Task: estimate the r2SCAN shifted to the HSE06 gap result for Na6CoSe4 (P63mc).
Answer: direct absorption onset at α = 1 μm⁻¹ 2.85 eV, calculated excess of the optical onset over the energy gap 0.01 eV, direct absorption onset at α = 10 μm⁻¹ 3.02 eV, 589 nm absorption coefficient due to k-conserving transitions 0.00 per μm and theoretical maximum power conversion efficiency of a 0.5 μm thick solar cell from direct absorption 6.3 %

Task: estimate the r2SCAN shifted to the HSE06 gap result for tetragonal O7 Sr3 Tc2 (I4/mmm, no. 139).
Answer: direct absorption onset at α = 1 μm⁻¹ 3.27 eV, calculated excess of the optical onset over the energy gap 0.30 eV, direct absorption onset at α = 10 μm⁻¹ 3.39 eV, 589 nm absorption coefficient due to k-conserving transitions 0.00 per μm and theoretical maximum power conversion efficiency of a 0.5 μm thick solar cell from direct absorption 2.2 %